## SrAgZn (P4/nmm)
HSE06 results
density of states within about 0.2 eV of the Fermi level: 0.538 states/eV per atom

## SrHg3Ga (I4mm), +1.5% strain along [100], no Poisson relaxation
r²SCAN results
density of states within about 0.2 eV of the Fermi level: 0.420 states/eV per atom
energy relative to the unstrained cell: 1.048 meV/atom
uniaxial stress, positive in tension: 0.901 GPa

## LaCeIr2Ga6 (Amm2), +1% (001) biaxial strain
r²SCAN results
density of states within about 0.2 eV of the Fermi level: 0.909 states/eV per atom
energy relative to the unstrained cell: 1.219 meV/atom
mean in-plane stress, positive in tension: 0.888 GPa

## RbAs (Cmcm)
r²SCAN results
density of states within about 0.2 eV of the Fermi level: 0.387 states/eV per atom